DFT results

| Crystal | Symmetry | System | Method | Result |
|---|---|---|---|---|
| stannite Cu2CdSnS4 | - | lutetium substitutional on tin, 1 out of 4 | DFT-PBEsol | length of lattice vector a 5.520 Å; c-axis length 10.92 Å; average distance from the impurity site to the 4 nearest atoms 2.520 Å; lattice volume change on a per-atom basis 0.452 % |
| Fe2CoNi4 (110) surface | I4/mmm, tetragonal | 5.2 Å thick film | DFT-r2SCAN | N(E) within ~0.2 eV of E_F 0.926 states/eV per atom; spin polarisation in the vicinity of the Fermi level -68.67 %; largest on-site spin moment 3.269 μ_B |